compound	space group	theory	result
CuOHF	No. 4	r2SCAN+rVV10	maximum local magnetic moment 0.68 μB; volume magnetization μ0M 0.00 T; E(lowest non-FM order) − E(FM) -21 meV per magnetic atom
Fe2Zn2K3S6	No. 12	r2SCAN	maximum local magnetic moment 3.48 μB; volume magnetization μ0M 0.00 T; E(lowest non-FM order) − E(FM) -13 meV per magnetic atom
Fe2MnCsSe4	No. 3	r2SCAN	maximum local magnetic moment 4.01 μB; volume magnetization μ0M 0.00 T; E(lowest non-FM order) − E(FM) -379 meV per magnetic atom
NiGdAs	No. 194	r2SCAN	maximum local magnetic moment 7.10 μB; volume magnetization μ0M 1.51 T; magnitude of the spin polarization at the Fermi level 37 %; E(lowest non-FM order) − E(FM) 25 meV per magnetic atom
NaBaFe2O6	C2/m	r2SCAN	maximum local magnetic moment 2.05 μB; volume magnetization μ0M 0.00 T; E(lowest non-FM order) − E(FM) -38 meV per magnetic atom
K2Ca2CuO8C2	No. 68	r2SCAN	maximum local magnetic moment 0.50 μB; volume magnetization μ0M 0.00 T; E(lowest non-FM order) − E(FM) -65 meV per magnetic atom
BeCo(SeO3)2	P21	r2SCAN+U	maximum local magnetic moment 2.56 μB; volume magnetization μ0M 0.00 T; E(lowest non-FM order) − E(FM) -10 meV per magnetic atom
Tc2LaLiO6	No. 26	PBEsol	maximum local magnetic moment 1.06 μB; volume magnetization μ0M 0.00 T; E(lowest non-FM order) − E(FM) -143 meV per magnetic atom